Simulation summary

compound, symmetry, case, method, remark, net spin moment of the cell [μB], largest spin moment on one atom [μB]
Na₃SbO₄ (sodium orthoantimonate), P4̄3n, "substitutional tin on the antimony site (SnSb), 1/4 substitution", r²SCAN+rVV10, -, 1, 0.178
Li2CuMoWO8, P1, "neutral Li vacancy (site 1 of 2), 26-atom cell", r²SCAN+rVV10, -, 1, 0.712
AgAlO₂ (silver aluminate), P6₃/mmc, "substitutional cadmium on the aluminum site (CdAl), 1/8 substitution", DFT-LDA, -, 0.997, 0.121
SrCaF4, P4/mmm, "Bi substituting for Ca, 1 in 4", DFT (PBE), -, 1, 0.326
InAl₅N₆, P3m1, "substitutional magnesium on the aluminum site (MgAl) (site 5 of 5), 6.67% Mg-doped", DFT (PBEsol), doubtful, 0.290, 0.039
Mg₂ZnO₃, Immm, "neutral zinc monovacancy (VZn), biaxial ε∥ = +1.5% in (001) ({110} in cubic indices), 30 atoms/cell", RPBE, -, 1.995, 0.117
Y₂ScAlO₆, R3̄, "neutral scandium monovacancy (VSc), simulation box of 40 atoms", DFT (PBEsol), -, 3, 0.275
ordered Ge₀.₅Si₂.₅N₄, R3̄m, "neutral silicon monovacancy (VSi) (4-fold site), simulation box of 28 atoms", PBEsol+D3(BJ), -, 0.001, 0.001
TiSn₂S₄Se₂, Cm, "substitutional chlorine on the selenium site (ClSe) (next to 1 Sn and 2 Ti), 25% Cl-doped", vdW-DF, doubtful, 0.012, 0.004
InGaAl₂O₆, Cm, "substitutional phosphorus on the oxygen site (PO) (next to 2 Al, 1 Ga and 1 In), 1/18 substitution", DFT (PBEsol), -, 1, 0.278
GeSiO4, Pmn21, "N substituting for O (next to 1 Ge and 2 Si), 12.5% N", MS2, -, 1, 0.310
ordered Ga₀.₇₅Al₀.₂₅P, P3m1, "substitutional silicon on the gallium site (SiGa) (site 2 of 3), 8.33% Si-doped", DFT (PBEsol), doubtful, 0.328, 0.021